Magnesium on the germanium site in hexagonal germanium dioxide (overall spin moment 1 μB when the defect charge is -1, 0 μB when it is -2) was studied in DD-r2SCAN (remark: such values missed their lab check), where its vertical PL energy, conduction band electron captured by the defect at q = -1 equals 2.10 eV, its vertical optical ionization energy, electron to the conduction band, initial charge state -2 equals 4.93 eV, its vertical luminescence energy for valence-band hole capture, initial defect charge -2 equals 2.89 eV and its Franck-Condon photoionization energy for hole release from charge -1 equals 5.72 eV. Tellurium on the oxygen site in bixbyite indium oxide in Ia-3 (spin magnetic moments of 1 and 0 μB in charge states +3 and +2, respectively, metastable in charge state +3) was studied in DD-r2SCAN (remark: it has rearranged away from the named sites; one charge is never the lowest (negative U); such values missed their lab check), where its vertical PL energy, conduction band electron captured by the defect at q = +3 equals 1.21 eV and its vertical optical ionization energy, electron to the conduction band, initial charge state +2 equals 3.31 eV. Magnesium on the aluminum site in α-alumina (overall spin moment 1 μB when the defect charge is 0, 0 μB when it is -1) was studied in DD-r2SCAN (remark: such values missed their lab check), where its vertical PL energy, conduction band electron captured by the defect at q = 0 equals 6.69 eV and its Franck-Condon photoionization energy for hole release from charge 0 equals 3.46 eV. A complex of aluminum on the hafnium site and an oxygen vacancy defect in m-hafnium oxide (3-fold Hf-coordinated O site, mean distance 2.08 Å, total magnetic moment 1 μB for q = 0 and 0 μB for q = -1, metastable configuration for q = -1) was studied in DD-r2SCAN (remark: the host also self-traps holes; such values missed their lab check), where its vertical luminescence energy for valence-band hole capture, initial defect charge -1 equals 4.32 eV and its Franck-Condon photoionization energy for hole release from charge 0 equals 6.35 eV.